Calculated properties

An O atom (bonded to 4 Zn; 2.98 Å from the defect) at an O vacancy holding one H (charge -1; as H on metal; the missing O was bonded to 1 Ga and 2 Zn; nearest metals Zn at 1.4 Å, Ga at 1.6 Å, Zn at 2.3 Å, Zn at 3.2 Å and Zn at 3.3 Å) in a-Ga-Zn-O (cation ratio Ga:Zn = 1:2) was studied in HSE06 on r²SCAN geometries (remark: such values missed their lab check; a learned potential made the glass; metals trap two of the electrons, and in HSE06 such forms are almost never as stable as charge +1), where its NQCC C_Q for ¹⁷O equals 1.67 MHz.